When CrC2 (space group P6/mmm) (keeping the CrB2 lattice) is calculated with PBEsol+SOC, the magnetic moment is 0.6 μ_B/atom. When CaLaIn4 (space group F-43m) is calculated with MACE-MPA-0 (machine-learned potential) (remark: without LO-TO splitting), the highest-frequency Γ mode without LO–TO splitting is 162 cm⁻¹.